crystal & symmetry & theory & electronic density of states near the Fermi level (within about 0.2 eV) [states/eV per atom] \\
\hline
Zn$_3$Au$_4$Ti & P4/mmm & hybrid DFT (HSE06) & 0.385 \\